First-principles data

crystal & system & theory & remark & result \\
\hline
the reaction IrCl(CO)3* + Zn(C2H5)* → Zn(C2H5)Cl* + Ir(CO)3* on Ir(111) & - & harmonic transition-state theory on r²SCAN+rVV10//rev-vdW-DF2 & the same calculation in rev-vdW-DF2 missed its lab check on barriers; a bond is so stretched that an adsorbate may be little more than its pieces; no saddle, and the path may rise further & log10 of the reverse rate constant in s⁻¹ at 300 °C, per site at unit coverages 11.9 \\
dissociation of adsorbed SiCl3N(CH3)2 into adsorbed N(CH3)2 and SiCl3 on the Si-terminated (112) surface of tetragonal MoSi2 & - & harmonic transition-state theory on RPBE//rev-vdW-DF2 & a lower path, on which other bonds change too, may exist; only an estimate, as no saddle converged & log10 of the reverse rate constant in s⁻¹ at 300 °C, per site at unit coverages -7.4; log10 of the reactive sticking coefficient at 300 °C -16.6 \\
reaction Mo((CH3)3CNH)N* → Mo((CH3)3CN)N* + H* on Mo/N-terminated β-Mo2N(001) & - & harmonic transition-state theory on rev-vdW-DF2 & this method missed its lab check on barriers; the program warned about an electronic state & log10 of the reverse rate constant in s⁻¹ at 300 °C, per site at unit coverages 2.2 \\
the reaction Al(CH3)2Cl* + RhF6* → Al(CH3)2ClF* + RhF5* on Al/Rh-terminated RhAl(110) & - & harmonic transition-state theory on RPBE//rev-vdW-DF2 & no saddle, as the path falls straight to the products; further bonds break past the saddle & log10 of the reverse rate constant in s⁻¹ at 300 °C, per site at unit coverages -21.1 \\
reaction of adsorbed MoOCl3 with adsorbed AlH3 to form adsorbed AlH3Cl and MoOCl2 on Mo(110) & - & harmonic transition-state theory on r²SCAN+rVV10//rev-vdW-DF2 & the same calculation in rev-vdW-DF2 missed its lab check on barriers; a bond is so stretched that an adsorbate may be little more than its pieces; only an estimate, as no saddle converged; further bonds break past the saddle & log10 of the reverse rate constant in s⁻¹ at 300 °C, per site at unit coverages 5.7 \\
reaction hfac* → CF3C(O)CC(CF3)O* + H* on Al-terminated θ-CuAl2(001) & hfac: hexafluoroacetylacetonate & harmonic transition-state theory on r²SCAN+rVV10//rev-vdW-DF2 & the same calculation in rev-vdW-DF2 missed its lab check on barriers; the saddle has no imaginary mode on a rigid slab; the surface itself rearranges; a much lower path may exist & log10 of the reverse rate constant in s⁻¹ at 300 °C, per site at unit coverages 2.5 \\
splitting of cyclo[C(CH3)(SiCl)CHCHCHCH] into cyclo[C(CH3)(Si)CHCHCHCH] and atomic chlorine on silicon-terminated PtSi(011) (all species adsorbed, axes b < a < c) & - & harmonic transition-state theory on r²SCAN+rVV10//rev-vdW-DF2 & the same calculation in rev-vdW-DF2 missed its lab check on barriers & log10 of the reverse rate constant in s⁻¹ at 300 °C, per site at unit coverages 6.5 \\
the reaction CH3C(CH2)N* → CH2C(CH2)N* + H* on Ni/Si-terminated NiSi(111) & - & harmonic transition-state theory on r²SCAN+rVV10//rev-vdW-DF2 & the same calculation in rev-vdW-DF2 missed its lab check on barriers; the surface itself rearranges & log10 of the reverse rate constant in s⁻¹ at 300 °C, per site at unit coverages -1.3 \\
reaction Ru(acac)* + O* → Ru(CH3C(O)CHC(CH2)O)* + OH* on Ru(10-11) & acac: acetylacetonate & harmonic transition-state theory on optB88-vdW//rev-vdW-DF2 & the same calculation in rev-vdW-DF2 missed its lab check on barriers; the barrier may be too low, as DFT didn't follow the whole path & log10 of the reverse rate constant in s⁻¹ at 300 °C, per site at unit coverages 5.4 \\
SiI3CH3* dissociation to CH3* and SiI3* on the silicon-terminated (021) surface of C49-phase TiSi2 (a < c < b setting) & - & harmonic transition-state theory on rev-vdW-DF2 & this method missed its lab check on barriers; the surface itself rearranges; an adsorbate has partly split; a lower path, on which other bonds change too, may exist; only an estimate, as no saddle converged & log10 of the reverse rate constant in s⁻¹ at 300 °C, per site at unit coverages -1.2 \\
dissociation of adsorbed SiH2Cl2 into adsorbed SiHCl2 and H on Rh(111) & - & harmonic transition-state theory on optB88-vdW//rev-vdW-DF2 & the same calculation in rev-vdW-DF2 missed its lab check on barriers; it probably has a faster way to split; no saddle was found on the path; a reactant or product has no intact minimum & log10 of the reverse rate constant in s⁻¹ at 300 °C, per site at unit coverages -1.5 \\
reaction TaI5* + AlCl2* → TaI4* + AlCl2I* on the Al-terminated Al3Ta(110) surface & - & harmonic transition-state theory on rev-vdW-DF2 & this method missed its lab check on barriers & log10 of the reverse rate constant in s⁻¹ at 300 °C, per site at unit coverages -1.5 \\
scission of surface-bound Co(C2H4)Cl into surface-bound CoCl and C2H4 on the Al/Co termination of CoAl(110) & - & harmonic transition-state theory on RPBE//rev-vdW-DF2 & the program warned about an electronic state & log10 of the reverse rate constant in s⁻¹ at 300 °C, per site at unit coverages 4.2 \\
SiClI3(ads) → SiI3(ads) + Cl(ads) on Si-terminated tetragonal WSi2(112) & - & harmonic transition-state theory on RPBE//rev-vdW-DF2 & - & log10 of the reverse rate constant in s⁻¹ at 300 °C, per site at unit coverages -2.8; log10 of the reactive sticking coefficient at 300 °C -8.9 \\